Q: What does r2SCAN meta-GGA give for CsKCuBrCl6 (space group I-4m2) (remark: doubtful: the cell and its end members may not have kept one structure)?
A: The energy of mixing from Cs2CuBrCl6 and K2CuBrCl6 in the I4/mmm structure is 1.641 meV/atom.